{"compound": "stishovite (silicon(IV) oxide)", "system": "neutral Si vacancy (V_Si), 24-atom cell, O-rich", "method": "LDA", "remark": "doubtful: it includes the strain energy of another functional's geometry", "formation energy [eV]": 4.8}
{"compound": "CuIr2S4", "space_group": "I41/amd, No. 141", "system": "neutral Ir vacancy (V_Ir), 28-atom cell, from the pure elements", "method": "PBE", "formation energy [eV]": 2.2}
{"compound": "rock-salt TiN", "space_group": "Fm-3m", "system": "neutral N vacancy, 32-atom cell, N-rich", "method": "PET-OMat-S (machine-learned potential)", "formation energy [eV]": 2.7}
{"compound": "GeSi7", "space_group": "Amm2, No. 38", "system": "neutral interstitial Li atom (Li_i), 32-atom cell, Si-rich", "method": "PET-OMAD-S (machine-learned potential)", "formation energy [eV]": 0.1}
{"compound": "TaNbP2", "space_group": "Cm", "system": "neutral P vacancy (site 6 of 6), 36-atom cell, from the pure elements", "method": "PBEsol", "formation energy [eV]": 4.5}
{"compound": "InGa2Al2N5", "space_group": "Cm", "system": "neutral N vacancy (next to 4 Al), 30-atom cell, from the pure elements", "method": "LDA", "remark": "doubtful: it includes the strain energy of another functional's geometry", "formation energy [eV]": 5.8}
{"compound": "W3Ge2Si4", "space_group": "Fmm2, No. 42", "system": "neutral Ge vacancy (V_Ge), 27-atom cell, from the pure elements", "method": "PBE", "formation energy [eV]": 1.8}
{"compound": "TiSi2O6", "space_group": "C222", "system": "neutral Si-on-Ti antisite, 36-atom cell, from the pure elements", "method": "PBE", "remark": "doubtful: it includes the strain energy of another functional's geometry", "formation energy [eV]": 1.0}
{"compound": "PtNi3Ge2Si2", "space_group": "Pm, No. 6", "system": "neutral native Pt interstitial (Pt_i), 32-atom cell, from the pure elements", "method": "r²SCAN", "remark": "doubtful: it includes the strain energy of another functional's geometry", "formation energy [eV]": -0.1}
{"compound": "Ti2SeS", "space_group": "Imm2, No. 44", "system": "neutral interstitial H atom (H_i), 32-atom cell, from the pure elements", "method": "PBE", "formation energy [eV]": -0.1}
{"compound": "Ag3Li3Ga2", "space_group": "P-6m2, No. 187", "system": "neutral Ga vacancy (V_Ga) (site 1 of 2), 24-atom cell, from the pure elements", "method": "optB86b-vdW", "remark": "doubtful: it includes the strain energy of another functional's geometry", "formation energy [eV]": 0.7}
{"compound": "BCT-zinc monoxide", "system": "neutral Zn vacancy (V_Zn), under +3% of biaxial strain in the (001) plane, 32-atom cell, O-rich", "method": "SevenNet-0 (machine-learned potential)", "formation energy [eV]": 2.2}